At the HSE06 on r2SCAN geometries level, an In atom (with a share of the trapped electrons; neighbours O at 2.11, 2.21 and 2.39 Å; nearest metal Ga at 2.97 Å; 1.5 Å from the defect) at an O vacancy (charge 0; the missing O was bonded to 1 In, 1 Ga and 2 Zn; nearest metals In at 1.5 Å, Ga at 1.8 Å, Zn at 2.2 Å, Zn at 2.7 Å and Ga at 3.5 Å) in amorphous phase of InGaZnO<sub>4</sub> (3 K/ps quench) (remark: such values missed their lab check, which had only other elements; a learned potential made the glass; includes a lasting rearrangement of the glass) shows an indium-115 quadrupolar coupling C_Q of -499 MHz and a η<sub>Q</sub> of 0.42.